{"compound": "Si(100)-(2×1):H (one H per dimer atom)", "system": "reaction Si-H* + GaEt3 → Si-GaEt2* + C2H6 (ligand exchange on a hydrogen-ended surface), computational cell spanning 1.18 nm^2", "method": "rev-vdW-DF2//r2SCAN+rVV10", "remark": "not checked against measurements", "E_ads before reaction (negative = bound) [eV]": -0.65, "energy of reaction ΔE_r (reactants and products both separated) [eV]": -1.09, "energy of reaction with all products still adsorbed, relative to the isolated reactants [eV]": -1.30, "energy cost of releasing the product molecule from the surface into the gas phase [eV]": 0.21}
{"compound": "α-cristobalite SiO2(101) surface with a single-silanol density of 4.9 nm⁻²", "system": "reaction OH* + CF3COOH → O2CCF3* + H2O (surface group's replacement), 1.63 nm² simulation cell", "method": "RPBE//r2SCAN+rVV10", "remark": "not checked against measurements", "reactant adsorption energy (negative if bound) [eV]": -0.19, "E_rxn (separated products vs. separated reactants) [eV]": 0.28, "E_rxn at the most stable site found (separated products vs. separated reactants) [eV]": 0.24, "E(adsorbed products) − E(separated reactants), before desorption [eV]": 0.24, "E_des (product) [eV]": 0.04}